Task: estimate the RPA+ on r2SCAN's orbitals result for H hopping between interstitial positions in zinc-blende boron nitride (q=+1) (remark: this method missed its lab check).
Answer: energy barrier for migration in three dimensions 0.39 eV

Q: What does CCSD(T) embedded in RPA+ give for migration of the S(O)–V(O) pair in monoclinic zirconia (q=0) (remark: In HSE06, in the smaller cell, the end of a hop relaxed to below the form that HSE06's barrier counts from, so that barrier may be too low by about 0.1 eV; this method missed its lab check)?
A: The energy barrier to migration along [0 1 0] is 2.59 eV.

Task: estimate the r2SCAN on a learned potential's paths result for Ba migration by the interstitial mechanism in cubic BaSnO3 (Pm-3m) (charge: 2, path: the easiest).
Answer: migration energy barrier 0.69 eV

Task: estimate the CCSD(T) embedded in RPA+ result for Au hopping between interstitial positions in rutile titanium dioxide (q=+3) (remark: The test that the top is a first-order saddle didn't settle; this method missed its lab check).
Answer: energy barrier to migration along [0 0 1] 0.86 eV

Task: estimate the r2SCAN result for Zn migration by the interstitial mechanism in Y2O3 (bixbyite, charge 0) (remark: In r2SCAN a form with the displaced host atom further from the guest, or the host further rearranged, lies up to 0.4 eV below the lowest compact form; this method missed its lab check).
Answer: energy barrier for migration in three dimensions 0.26 eV

Task: estimate the r2SCAN result for Hf migration by the interstitial mechanism in Ga2O3 (C2/m) (β-phase, charge +4) (remark: In r2SCAN a form with the displaced host atom further from the guest, or the host further rearranged, lies up to 0.4 eV below the lowest compact form).
Answer: migration energy (Em) parallel to [0 0 1] 1.18 eV, Em in the (1 0 0) plane (upper bound) 1.95 eV and three-dimensional diffusion barrier (upper limit) 2.17 eV

Q: What does r2SCAN give for Mo hopping between interstitial positions in garnet YAG (q=+3, unpaired electrons: 3)?
A: The 3D migration energy barrier Em is 1.61 eV.

Q: What does HSE06 give for V migration by the interstitial mechanism in SiC (P63mc) (4H, charge 0, unpaired electrons: 1) (remark: The lowest form's or the saddle's largest moves, in the smaller cell and then in HSE06, add up to over 0.8 Å, so HSE06's value is less sure)?
A: The migration barrier within the (0 0 1) plane is 3.07 eV.

Q: What does r2SCAN give for H hopping between interstitial positions in wurtzite zinc oxide (q=+1)?
A: The 3D migration energy barrier Em is 0.71 eV.

Q: What does HSE06 give for migration of the Ca(Ga)–V(Ga) pair in wurtzite gallium nitride (q=-4) (remark: The guest and the vacancy have formal charges of one sign, so they may repel, and be kept together only by the definition)?
A: The migration barrier within the (0 0 1) plane is 2.31 eV and the max. ETS over solute jumps is 0.65 eV.

Task: estimate the r2SCAN result for Ar hopping between interstitial positions in zinc-blende indium phosphide (q=0).
Answer: 3D migration energy barrier Em 1.03 eV

Task: estimate the HSE06 on a learned potential's paths result for Zn hopping between interstitial positions in Zn₂SnO₄ (zinc orthostannate) (P4₁22, #91) (ion charge: 2, path: the easiest).
Answer: migration energy barrier 0.40 eV

Q: What does r2SCAN give for F migration by the interstitial mechanism in In2O3 (bixbyite, charge -1) (remark: this method missed its lab check)?
A: The energy barrier for migration in three dimensions is 1.77 eV.

Task: estimate the r2SCAN result for migration of the Ag(Mo)–V(Mo) pair in bcc molybdenum.
Answer: 3D migration energy barrier Em 1.48 eV, max. ETS over solute jumps 0.64 eV, Arrhenius activation energy for diffusion 4.03 eV, E_form(vacancy) 3.07 eV and Eb (solute–vacancy, positive = attractive) 0.51 eV

Q: What does RPA+ on HSE06's orbitals give for migration of the Y vacancy in orthorhombic yttrium fluoride (q=-3) (remark: In 64 sites r2SCAN's value is 2.99 eV, so it may not be converged with the cell's size; r2SCAN's value in the smaller cell, where this and the later corrections are taken, differs from the larger cell's by 0.21 eV; not checked against measurements)?
A: The migration energy for a single jump over the second-shortest distance (3.85 Å) is 2.86 eV.

Task: estimate the RPA+ on r2SCAN's orbitals result for migration of the F(O)–V(O) pair in hexagonal lanthanum oxide (q=+3) (remark: The guest and the vacancy have formal charges of one sign, so they may repel, and be kept together only by the definition; this method missed its lab check).
Answer: migration energy within the (0 0 1) plane 0.72 eV

Q: What does r2SCAN give for Ru hopping between interstitial positions in zinc-blende boron arsenide (q=0, unpaired electrons: 2) (remark: this method missed its lab check)?
A: The energy barrier for migration in three dimensions is 2.10 eV.

Q: What does HSE06 give for Si hopping between interstitial positions in zinc-blende ZnSe (q=+2)?
A: The 3D migration energy barrier Em is 0.71 eV.

Task: estimate the RPA+ on HSE06's orbitals result for W hopping between interstitial positions in α-quartz germanium dioxide (q=+2) (remark: r2SCAN's barrier changed by +0.51 eV from the smaller supercell to the larger, so it may not be converged in the cell's size; In r2SCAN a form with the displaced host atom further from the guest, or the host further rearranged, lies up to 0.1 eV below the lowest compact form; this method missed its lab check).
Answer: energy barrier to migration along [0 0 1] 1.55 eV

Q: What does HSE06 give for Pt hopping between interstitial positions in diamond-cubic silicon (q=0)?
A: The 3D migration energy barrier Em is 0.28 eV.

Q: What does RPA+ on r2SCAN's orbitals give for Ca hopping between interstitial positions in ordered zinc-blende InGaAs₂ (q=+2)?
A: The migration energy within the (0 0 1) plane is 1.26 eV.

Q: What does HSE06 give for In hopping between interstitial positions in diamond-cubic carbon (q=+1) (remark: In r2SCAN a form with the displaced host atom further from the guest, or the host further rearranged, lies up to 0.6 eV below the lowest compact form; At the highest saddle the closed shell isn't the lowest electronic state; If the spin changes on the way, to 2 unpaired electrons, the barrier in r2SCAN could be as low as 4.68 eV; If the spin changes on the way, to 2 unpaired electrons, the barrier in HSE06 could be as low as 4.81 eV)?
A: The 3D migration energy barrier Em is 4.95 eV.

Q: What does RPA+ on r2SCAN's orbitals give for As hopping between interstitial positions in zinc-blende cadmium telluride (q=-1) (remark: this method missed its lab check)?
A: The energy barrier for migration in three dimensions is 0.55 eV.

Task: estimate the HSE06 on a learned potential's paths result for Y migration by the interstitial mechanism in Y2Mn2O7 (Fd-3m) (charge: 3, path: the easiest).
Answer: migration energy barrier 5.20 eV

Q: What does HSE06 give for C hopping between interstitial positions in zircon-type ZrSiO₄ (q=-2) (remark: this method missed its lab check)?
A: The energy barrier to migration along [1 0 0] is 1.77 eV.

Q: What does r2SCAN+rVV10 on a learned potential's paths give for Se hopping between interstitial positions in rock-salt calcium selenide (path: the easiest)?
A: The migration energy barrier is 0.19 eV.

Task: estimate the r2SCAN result for Br hopping between interstitial positions in zinc-blende aluminum arsenide (q=+1).
Answer: 3D migration energy barrier Em 1.27 eV

Task: estimate the HSE06 result for Br hopping between interstitial positions in zinc-blende gallium arsenide (q=-1).
Answer: 3D migration energy barrier Em 0.84 eV

Q: What does RPA+ on r2SCAN's orbitals give for Na hopping between interstitial positions in bixbyite scandium oxide (q=+1) (remark: this method missed its lab check)?
A: The energy barrier for migration in three dimensions is 1.63 eV.

Q: What does r2SCAN give for Zn hopping between interstitial positions in α-quartz silica (q=0) (remark: this method missed its lab check)?
A: The energy barrier to migration along [0 0 1] is 0.10 eV.

Task: estimate the RPA+ on HSE06's orbitals result for migration of the Si(Y)–V(Y) pair in rhombohedral yttrium oxyfluoride (q=-2) (remark: this method missed its lab check).
Answer: migration energy within the (0 0 1) plane 3.12 eV

Task: estimate the HSE06 result for P migration by the interstitial mechanism in LaAlO3 (R-3c) (rhombohedral, charge -1) (remark: r2SCAN's barrier changed by -0.32 eV from the smaller supercell to the larger, so it may not be converged in the cell's size).
Answer: 3D migration energy barrier Em 1.09 eV